Calculations on the aqueous cleavage of the Mo-O bond of MoO2(OH)-OMoO2OH (a cluster model of MoO3) by water (1 further explicit water, in pure water, hydrolysis) with ωB97M-V/SMD//B3LYP-D4 (remark: this method missed its lab check; the metal has fewer neighbors than in many solids, so may react far more easily than its film; the metal may hold too few waters; ωB97M-V's barriers on metals are below measured ones; forms with a further bridge, which can be much lower, were left out) yield a Gibbs energy of activation at 25 °C taken as the largest increase from the reactants or any preceding minimum of 36.7 kJ/mol and a common logarithm of the transition-state theory (TST) rate per bond per second in pure water at 25 °C of 6.4. Calculations on atomic Al adsorbed on Al/Rh-terminated RhAl(110) precovered with 4.9 AlCl per nm² (1.01 nm² cell) with rev-vdW-DF2 yield a shortest interfacial Al–Rh bond, adsorbate Al to surface Rh of 2.38 angstrom and a shortest bond from adsorbate Al to surface Al of 2.76 angstrom. With CCSD(T)//ωB97X-D3(BJ), we obtain for the gas-phase ion-pair formation e⁻ + PtCp(OH) → Pt(OH)⁻ + Cp⁺ + e⁻ (remark: not checked against measurements) an E_th (thermochemical, 0 K) of 10.05 eV. Calculations on diamond(100)-(2×1) with one H per dimer atom, HCl coverage 2.0 nm⁻² (1.01 nm² cell) with r²SCAN+rVV10 (remark: a rebuilt layer, which a real surface needn't reach) yield a mean Bader charge of added Cl bonded to 1 C of -0.33 e and a mean Cl-C bond length for added Cl bonded to 1 C of 1.839 angstrom. Calculations on HfI4* + H* → HfI3* + HI* on the Si-terminated HfSi(210) surface (b < c < a) with rev-vdW-DF2 yield a TS Hf···I distance (bond cleavage) of 3.04 angstrom, an I–H distance in the transition state, forming bond of 1.79 angstrom, a TS imaginary mode frequency with a frozen slab (absolute value) of 459 1/cm, a transition-state net Bader charge of the adsorbate of -0.41 e and a ZPVE correction to the forward barrier height of -0.07 eV. With r²SCAN, we obtain for Zn_Ga-Sc_Ga in wurtzite gallium(III) nitride (space group P63mc) (charge -1, atom: Sc with 4 N at 2.03 to 2.07 Å, part of the defect) a net Bader charge on Sc in the ground state of 1.86 e. With r²SCAN molecular dynamics, we obtain for the recoil ejection of HfBr from the surface of amorphous HfO2 after 0.8 per nm² O-to-2 Br replacements on the bare surface (kick along the outward normal to the group HfBr as a whole with ligands that it shared with its neighbours, which has 5 Hf-O and 1 Br-Hf bonds to the surface and whose Hf lies 1.65 Å below the highest atom, 1.19 nm² cell at 0 K, one trajectory after a recoil of 20.77 eV, the departing fragment being the kicked atoms with any ligands that hung on them, less any that have broken away) (remark: a learned potential made the glass) a F_restore on the departing fragment, t = 14.45 fs of 5.33 eV/Å, a F_restore on the departing fragment, t = 28.78 fs of 4.86 eV/Å, a F_restore on the departing fragment, t = 43.64 fs of 4.31 eV/Å, a F_restore on the departing fragment, t = 58.91 fs of 2.90 eV/Å, a F_restore on the departing fragment, t = 76.95 fs of 5.89 eV/Å and a F_restore on the departing fragment, t = 95.16 fs of 5.64 eV/Å. Calculations on the reaction AlMe2* → AlMe* + Me* (further dissociation; following AlMe3 → AlMe2* + Me*; the grafted Al is bonded to two Ge of the surface) on Ge(100)-p(2×2) with tilted dimers and no adsorbates (1.28 nm² cell) with r²SCAN+rVV10 yield a change in activation barrier due to zero-point energy of -0.02 eV and a change in the calculated reaction energy on including ZPE of 0.05 eV. With r²SCAN, we obtain for Pd on Mg's site in MgO (space group Fm-3m) (charge +2) (remark: such values missed their lab check) an O 1s core-electron binding energy shift ΔCEBE referenced to defect-free bulk (initial-state model, mean of 6 atoms at a distance of 2.0 Å from the defect centre) of 2.22 eV. With PBEsol on r²SCAN geometries, we obtain for an extra Ag atom in hydrogenated amorphous silicon carbide (SiC:H) with 42% H (charge 0, mean over cells) (remark: not checked against measurements; the glass is a bond-switching model; charge or spin leaves the guest in some cells) a migration barrier over 10 Å from the lowest-energy site of 1.15 eV. With DD-PBE0 on HSE06 geometries, we obtain for F_O-C_O in corundum (aluminum oxide) (charge +1, spin 1, about C1 symmetry, nucleus: Al with 5 O at 1.82 to 2.09 Å and 1 C at 2.10 Å, 2.1 Å from the atom with the most spin) (remark: the ground state is unsure; the sign means little, as η is near 1) a ²⁷Al quadrupolar coupling constant of -4.83 MHz. With harmonic transition-state theory on rev-vdW-DF2, we obtain for the reaction H2* + Cl* → HCl* + H* on Ni-terminated δ-Ni2Si(100) (axes b < a < c) precovered with 5.7 Cl per nm² (1.05 nm² cell) (remark: this method missed its lab check on clean surfaces' barriers; an adsorbed state may be short-lived) a 300 °C reverse rate constant per site at unit coverages, log10(k/s⁻¹) of 8.3. Calculations on an In atom (bonded to 5 O; 2.94 Å from the defect) at an O vacancy with one H 6.0 Å away (charge -1; as H on metal; the missing O was bonded to 1 In and 2 Ga; the metals nearest to the vacant site are In at 2.0 Å, Zn at 2.3 Å, Ga at 2.5 Å, Ga at 3.0 Å and In at 3.1 Å) in a-InGaZnO (In:Ga:Zn = 2:3:1) with LAK on r²SCAN geometries (remark: such values missed their lab check, which had only other elements; a learned potential made the glass; it may ionize in a larger cell; metals trap two of the electrons, and in HSE06 such forms are almost never as stable as charge +1) yield a QCC C_Q for In-115 of 287 MHz. With RPBE//r²SCAN+rVV10, we obtain for the ligand transfer F* + TiCl4 → Cl* + TiFCl3, which hands Cl to a top Sn atom (originally bonded to 5 O and 1 F) on fluorinated rutile SnO2(110), with 9.3 F per nm² (1.29 nm² cell) (remark: not checked against measurements; its electronic state is in doubt; sensitive to the slab's thickness) an E(most strongly bound state found) − E(separated reactants) of 0.23 eV and a reaction energy from the most strongly bound state found to the separated products of -0.56 eV. Calculations on one H2 molecule in amorphous Si4O5N2 (at one cell's bottleneck, in a ring of 7 Si, 4 N and 3 O atoms, centred 2.22 Å from the nearest atom of the undisturbed glass, closest contact H to O 2.25 Å, at the transition state) with r²SCAN+rVV10 (remark: a learned potential made the glass) yield a highest harmonic frequency of the guest (host atoms fixed) of 4400 1/cm, a 2nd highest harmonic frequency of the guest (host atoms fixed) of 720 1/cm, a 3rd highest guest harmonic frequency in the frozen-host approximation of 560 1/cm, a 4th highest harmonic vibrational wavenumber of the guest in the rigid glass of 420 1/cm and a 5th highest harmonic vibrational wavenumber of the guest in the rigid glass of 280 1/cm. Calculations on an added Hf atom in a-Si3N4 (charge +3, mean over cells' lowest sites) with r²SCAN (remark: a learned potential made the glass; the guest binds to a flaw of the glass in some cells; charge or spin leaves the guest in some cells) yield a q_Bader(Hf) of 2.34 e and a net spin magnetization of 1 μ_B. With RPBE//rev-vdW-DF2, we obtain for Ru(CO)5* → Ru(CO)4* + CO* on Ru(0001) precovered with 10.1 H atoms/nm² (1.59 nm² cell) (remark: a ligand is bound by another atom than usual; an adsorbed state may be short-lived; it may split as it lands; the search may have missed a lower arrangement of the layer; the top lies below the separated reactants or products) a reaction barrier measured from the adsorbed reactant of -0.16 eV. Calculations on the reaction WH2Cp2* + H* → WH2(Cp)* + CpH* on W(110) with rev-vdW-DF2 (remark: this method missed its lab check; an adsorbate's ring lies on the surface, and has nearly left its metal; the saddle is only one stage's, and another may be higher; the barrier may be far too high, as the path may not begin at the reactant's lowest pose; DFT didn't follow the whole path) yield a reaction barrier referenced to the separately adsorbed reactants of 1.37 eV. With r²SCAN on r²SCAN+rVV10 geometries, we obtain for a C atom (in C2H5S; bonded to 2 H, C and S) of reacted EtSH (split into C2H5S (on Ni) and H (on Ni)) on pristine Ni(111) (coverage 1.20 per nm²) (remark: other products may be lower) a C Bader charge (ground state) of -0.07 e, a final-state partial charge on C from Bader analysis, including the charge of the core hole of -1.05 e and a screening electrons gained by the adsorbate with the core hole (Bader count, which overstates charge transfer) of 0.69. With r²SCAN+rVV10, we obtain for the SrO-terminated (001) surface of tetragonal SrTiO3, bare before adsorbing 0.8 HBr per nm² (1.21 nm² cell) a mean QTAIM (Bader) atomic charge in the starting surface, surface Sr subsequently bonded to 1 added Br of 1.61 e, an average Bader charge on surface Sr atoms with 1 added Br, after surface modification of 1.62 e, an initial mean bond distance to back-bonded O neighbors, intact bonds, for surface Sr that takes up 1 added Br of 2.667 angstrom and a ⟨d(Sr–O)⟩ of the intact back bonds after modification for surface Sr bonded to 1 of the added Br atoms of 2.678 angstrom. Calculations on an isolated 0.65 nm thick (0001) slab of osmium (Os) (space group P63/mmc) (3 atomic layers, with 7.7 Cl atoms/nm² adsorbed in an ordered layer on the top face, 300 K, current along [11-20]) with RPBE on rescaled r²SCAN geometries (remark: not checked against measurements; the adsorbed atoms are so close that they probably repel and overlap) yield a ballistic electrical conductance per unit transverse length of 9.39 G₀/nm, an area-specific ballistic conductance G_bal/A of 1.11 ×10¹⁵ S/m², a bulk-normalized ballistic conductance per area of 0.952, a σ/σ_bulk (same constant τ) of 0.753 and a ballistic conductance normalized to the clean-film value in the same crystallographic direction of 0.757. With ωB97M-V/C-PCM//B3LYP-D4, we obtain for aqueous Si-C hydrolysis of low-k OSG (cluster model SiF3-CH3) (1 further explicit water, in pure water, associative path) (remark: this method missed its lab check) a free energy of the adduct intermediate relative to the isolated reactants at 25 °C of 32.3 kJ/mol and a TS2 free energy relative to the reactants at infinite separation (Si-C breaking, transfer of 2 H, T = 25 °C) of 171.8 kJ/mol. With r²SCAN, we obtain for an O atom (bonded to 1 In, 1 Ga and 2 Zn; 3.19 Å from the defect) at an O vacancy (charge +2; the missing O was bonded to 3 In and 1 Zn; nearest metals Zn at 2.4 Å, In at 2.4 Å, In at 2.5 Å, In at 2.7 Å and In at 2.9 Å) in a-InGaZnO (In:Ga:Zn = 1:3:6) (remark: such values missed their lab check; a learned potential made the glass; includes a lasting rearrangement of the glass) a ¹⁷O QCC (C_Q) of -1.34 MHz and an electric-field-gradient (EFG) asymmetry η of 0.57. With TASK, we obtain for an N vacancy near the SiO2/polar-Al0.25Ga0.75N interfaces (3.2 Å into the Al0.25Ga0.75N from interface 2, the N face, (000-1), of Al0.25Ga0.75N against SiO2, at a site bonded to 2 Al + 2 Ga) (remark: one site in one model; includes a wider rearrangement of the stack; not converged with the cell's size; the same calculation in HSE06 missed its lab check) an ε(+2/+1) − E_VBM, Al0.25Ga0.75N of 0.85 eV, an ε(+1/0) − E_VBM, Al0.25Ga0.75N of 3.28 eV and an ε(0/-1) − E_VBM, Al0.25Ga0.75N of 3.26 eV. With r²SCAN-D4//ωB97X-D3(BJ), we obtain for the gas-phase dissociative electron attachment e⁻ + Ge(OH)(iPr-amd) → Ge(OH) + iPr-amd⁻ (iPr-amd: N,N'-diisopropylacetamidinato) (remark: not checked against measurements) an E_th (thermochemical, 0 K) of 1.81 eV. With HSE, we obtain for Zr_Zn in Zn7MgSe8 (space group F-43m) (an ordered alloy, on the 4b site with 4 Se neighbours at a mean 2.47 Å) an emission bandwidth at 300 K for hole capture by a center of charge +1 of 0.32 eV. Calculations on the reaction Sc(cyclo[C(CH2)CHCHCHCH])(MeCp)2* → Sc(MeCp)2* + cyclo[C(CH2)CHCHCHCH]* on Al/Sc-terminated Al3Sc(111) with harmonic transition-state theory on RPBE//rev-vdW-DF2 (remark: the surface itself rearranges) yield a 300 °C reverse rate constant per site at unit coverages, log10(k/s⁻¹) of 7.0. With GGA-PBEsol, we obtain for the band of the C-C stretch of CH bonded to two C and Hf (mixed with the bend of CH bonded to two C and Hf; C-C stretch of CH3 bonded to C; the highest in wavenumber of 3 such; 2 modes per cell) at the reacting site after the step Si-H* + Hf(MeCp)2Me(OMe) → Si-Hf(MeCp)2(OMe)* + CH4 on Si(100)-(2×1) with the dangling bond of each dimer atom saturated by H (1.2 nm² cell) (remark: the product may have lower forms) an intensity-weighted mean harmonic frequency of 1496 1/cm. With r²SCAN+rVV10//rev-vdW-DF2, we obtain for the decomposition of CH3CH2OH* to CH2CH2OH* + H* over Rh(111) in the presence of coadsorbed cyclopentadienyl (Cp) at 1.9 nm⁻² (1.57 nm² cell) (remark: not checked against measurements; the slab's lower magnetic state isn't used) an energy of reaction with all species adsorbed separately of -0.12 eV. With transition-state theory on r²SCAN+rVV10, we obtain for the etch step (*O)SiF3 + HF(g) + iPrOH(g) → *OH + CH3(CH(CH3)(OH))(g) + SiF4(g) (HF breaking the last Si-O back bond, with iPrOH as the proton's relay; once the site has reacted with 1 HF) on α-quartz SiO2(0001) with 9.7 OH per nm², all in geminal Si(OH)2 pairs (1.44 nm² cell) (remark: this method missed its lab check on barriers; the products lie above the transition state) a log10 of the rate constant (s⁻¹) from the adsorbed state at 25 °C of -6.0, a log10 of the rate constant (s⁻¹) from the adsorbed state at 250 °C of 1.1 and a log10 of the rate constant (s⁻¹) from the adsorbed state at 600 °C of 5.0. Calculations on the reaction As-Se + NH3 → As-NH2 + H-Se of one molecule with one As-Se bond in amorphous As2Se3 (at one 2.41 Å bond picked as typical, with the attacked As bonded to 3 Se, and the leaving Se to 2 As at an angle of 94° to the bond) with PBE0-D3(BJ) on r²SCAN+rVV10 geometries (remark: barely checked against measurements; a learned potential made the glass; probably about 0.2 eV too low, to judge by coupled cluster on molecules; a higher saddle may lie on the way) yield a reaction barrier measured from the free molecule and the empty glass of 1.41 eV. With ωB97X-D3(BJ), we obtain for the reactant complex of the gas-phase protolysis Ti(OH)2Br2 + H2O → Ti(OH)3Br + HBr (singlet) an entropy minus the summed entropies of the isolated reactants, all at 1 bar and 298 K of -144.4 J/(mol K) and a total Hirshfeld charge of the reactant 1 fragment of -0.15 e.